Formula & Space group & System & measured & Theory & Remark & Result \\
\hline
TlCdBr3 & Cmcm & - & - & r²SCAN+rVV10 & - & ρ_calc 6.25 g/cm^3; E_compound − E_competing phases 11 meV per atom; atomization energy per atom 2.65 eV per atom \\
Gd₃LaO₄Cl₄ & Amm2, No. 38 & - & - & DFT-r2SCAN & - & theoretical direct band gap 4.49 eV \\
ZnIn2S4 & I-42d & - & ZnIn2S4 (layered): band gap 2.96 eV (77 K, E perpendicular to c, reflectivity) & DFT-PBE & - & theoretical E_g 1.25 eV \\
GaTl₂KF₆ & C2/m, No. 12 & - & - & r²SCAN+rVV10 & - & atomic volume 16.6 Å^3/atom \\
WVNaO₆ & P3, No. 143 & compare: mixture & - & RPBE & - & GGA-RPBE atomic volume 13.97 Å^3/atom; RPBE formation energy -2.089 eV per atom \\
V₃O₂ & P2₁/m, No. 11 & - & - & DFT-r2SCAN & - & ΔE_f -1.80 eV per atom \\
Li3AlP2 & I-42d & - & - & DFT-r2SCAN & - & atomic volume 16.1 Å^3/atom \\
WTaB₂O₈ & I-4m2, No. 119 & - & - & DFT-r2SCAN & - & net magnetic moment μ 0.00 μB per atom \\
FeLi₂O₄ & R-3, No. 148 & - & - & r²SCAN+U & - & ρ_calc 2.57 g/cm^3; E_compound − E_competing phases 215 meV per atom \\
GdNi4In & F-43m & - & - & DFT-r2SCAN & - & atomic volume 14.4 Å^3/atom \\
Cu₄RbSe₃ & P4/mmm, No. 123 & - & - & DFT-r2SCAN & - & ΔE_f -0.46 eV per atom \\
V₂CrLiO₄ & P2/c, No. 13 & - & - & r²SCAN+U & - & net magnetic moment μ 0.00 μB per atom \\
Re₃KO₂N₄ & Amm2, No. 38 & - & - & r²SCAN+rVV10 & - & compression modulus 108 GPa \\
BeScB & P6₃/mmc, No. 194 & (10-12) surface & - & DFT-r2SCAN & - & surface energy 1.94 J/m2 \\
MoCuI₄ & Pmc2₁, No. 26 & - & - & HSE06+D3 & - & ΔE_f -0.23 eV per atom \\
V₃O₇ & C2/m, No. 12 & - & - & DFT-r2SCAN & the magnetic order is undecided & net magnetic moment μ 0.10 μB per atom \\
AlMn₂V₂C₃ & P6₃/mmc, No. 194 & double counting: fixed, kelvin: 600 & - & PBEsol+DMFT at 600 K with a fixed double counting & - & magnetic-ion share of the DMFT DOS at the gap edge where that share is smaller (0 if gapless or if a wide band sets the gap) 0.0 % \\
Mn₂LiTe₂I & Cmc2₁, No. 36 & - & - & DFT-r2SCAN & - & maximum altermagnetic spin splitting 0.27 eV; average altermagnetic spin splitting 0.020 eV; energy of the lowest non-altermagnetic order relative to the lowest altermagnetic order 1.3 meV per magnetic atom \\
BiPdMn & F-43m, No. 216 & - & - & DFT-r2SCAN & - & ΔE_f -0.29 eV per atom \\
Ti3AuN & Cmcm & - & - & DFT-PBEsol & - & net magnetic moment μ 0.00 μB per atom \\
Al₂BeC₂ & R-3m, No. 166 & - & - & DFT-PBE & - & ΔE_f -0.09 eV per atom \\
Hf₂Sr₂BaO₇ & I4/mmm, No. 139 & - & - & r²SCANh & - & ΔE_f -3.54 eV per atom \\
beta-FeNaO₂ & - & transition: Néel & - & r²SCAN fit to orders & - & mean-field Néel temperature T_N from energy mapping 1671 K; Weiss temperature θ from a fit to spin-configuration energies -1778 K; magnon band width W_mag (fit to spin configurations) 171 meV; spin-wave velocity (total-energy mapping) 52.3 km/s \\
MgLi₂Si & P-43m, No. 215 & - & - & DFT-HSE06 & - & atomic volume 15.9 Å^3/atom \\